{"formula": "aniline adsorbed on hydroxylated monoclinic HfO2(001), with 7.6 bridging OH per nm²", "case": "coverage 0.95 per nm², intact", "xc": "r²SCAN+rVV10", "deformation energy of the surface [eV]": 0.41, "adsorbate distortion energy [eV]": 0.03, "adsorbate-surface interaction energy relative to the deformed fragments [eV]": -1.72, "nonlocal dispersion component of E_ads [eV]": -0.41}
{"formula": "Be-doped polar orthorhombic HfO2 (Pca2₁) with Be on 6.25% of cation sites and charge-compensating vacancies on 3.12% of O sites", "case": "zero stress, single Hf30Be2O62 SQS, homogeneous polarization switching via Pbcm, O ions crossing the cation planes", "xc": "r²SCAN+rVV10", "V/N_cation at the transition state [Å3]": 32.33, "calculated bandgap (at the transition state) [eV]": 4.02}